Computed values

Al-for-Ti substitution in a monoclinic HfO₂(010) stack with TiN(001) electrodes on both sides and 7.5 extra O per nm², at interface 1 in the electrode's terminating plane, bound to 5 N + 1 O, defect density 9.4×10¹³ per cm²; DFT (PBEsol) (remark: one site in one model; not checked against measurements); ΔHf at the electrode Fermi level vs. fcc Al and hcp Ti 1.66 eV
F on N's site in a stack of monoclinic ZrO2(010) between TiN(001) electrodes with 5.5 more O per nm², in the electrode's outer plane at interface 1, at a site bonded to 5 Ti, 9.2×10¹³ per cm²; DFT (PBEsol) (remark: one site in one model; not checked against measurements); E_f(EF,electrode) relative to molecular F₂ and molecular N₂ -2.29 eV